Computed values

1. Nb2WSi6 [C222], neutral W vacancy, 36-atom cell: PBEsol+DMFT largest lasting moment of a d shell in the paramagnet 0.058 μB, largest instantaneous moment of a d shell 1.713 μB
2. Mn2Fe2CoPd2Ni [No. 69]: PBEsol+DMFT largest lasting moment of a d shell in the paramagnet 3.552 μB, largest instantaneous moment of a d shell 3.711 μB